Calculations on the gas-phase reaction Ge(NEtMe)4 → Ge(NEtMe)3 + NEtMe with PBE0-D3(BJ) yield a Ge-N bond length to the leaving ligand in the reactant of 1.824 angstrom, a total Wiberg-Mayer bond index to the leaving ligand of 0.83, a k_rel (relaxed force constant) of the bond undergoing dissociation of 338 N/m, a total Bader charge of the departing ligand in the reactant complex of -0.55 e and an unrelaxed electronic dissociation energy of 330 kJ/mol.
Calculations on the aqueous conversion of [MoCl(OH)3(H2O)2] (distorted octahedral, triplet) to [MoCl(OH)3(H2O)] (trigonal bipyramidal, triplet) (reaction balanced with liquid water) with LC-ωPBE-D3(BJ)/SMD//B3LYP-D4 with no outer waters (remark: not checked against measurements) yield a change in standard Gibbs free energy at 25 °C of -2.6 kJ/mol.
With rev-vdW-DF2 with HSE06 band edges, we obtain for an In dopant on a Hf site in ferroelectric orthorhombic hafnia (each chemical potential set to the energy per atom of the pure element) (remark: not checked against measurements) a formation energy with the Fermi level at midgap of 5.93 eV and a stable charge state q at midgap E_F of -1 e.
With transition-state theory on HSE06-D3(BJ)//r²SCAN+rVV10, we obtain for the reaction N-H* + Ru(tmm)(CO)3 → N-Ru(CO)3(tmm·H)* (Ru(tmm)(CO)3 = tricarbonyl(trimethylenemethane)ruthenium) at a full inhibitor layer of trichloro(propyl)silane (bound by Si(nPr)Cl3 + H* → SiC3H7Cl2* + HCl; 2.6 per nm²), less one molecule per cell, on NH2/NH-terminated amorphous Si3N4 (4.3 NH2/nm², 4.3 NH/nm²) (1.16 nm² surface unit cell, gas-phase pressure of 10 Pa) (remark: not checked against measurements; from a constrained structure, not a true saddle; its edge-sharing tetrahedra may be unusually reactive; one patch of a glass that a learned potential made; the slab has a lower form; the true top may be higher; with estimated vibrations) a base-10 logarithm of the unimolecular rate constant from the adsorbed state in s⁻¹ at 250 °C of -2.3.